Simulation summary

PET-OMAD-S (machine-learned potential) predicts that Os4Si3Ge (R3) (on the lattice of V4Si3Ge) has a min. optical phonon freq. at Γ (imag. as negative) of 89.82 cm-1.
r²SCAN predicts that C4 Hf3 W1 (Pm3̄m) has a V/N of 12 Å³/atom.